Simulation summary

- wurtzite aluminum nitride (#186), Ba substituting for Al, defect charge of -1: DFT-r2SCAN radial distance R of the 3 nearest N atoms from Ba 2.39 angstrom, longitudinal force constant ΦL(Ba–N) for the 3 N atoms nearest to Ba 8.2 eV/Å², Ba–N distance (4th nearest N atom) 2.48 angstrom, bond-stretching force constant k between Ba and its 4th closest N atom 6.5 eV/Å²